First-principles data

amorphous SiO2 with 4.1 OH per nm², reaction O-H* + MoO2Cl2 → O-MoO2Cl* + HCl at a full inhibitor layer of pyridine (bound by pyridine → pyridine*; 2.1 per nm²), less one molecule per cell,, 1.45 nm² cell, gas at 10 Pa; transition-state theory on ωB97M-V//r2SCAN+rVV10 (remark: not checked against measurements; one patch of a glass that a learned potential made; the slab has a lower form; with estimated vibrations); log10 of net reaction events per site per second at 250 °C, disregarding competing reactions 0.2; log10 of net reaction events per site per second at 400 °C, disregarding competing reactions 0.1; log10 of net reaction events per site per second at 550 °C, disregarding competing reactions 0.1